HSE run on Fe5Pt4Pd (space group #10) finished: magnetization M = 1.8 μB/atom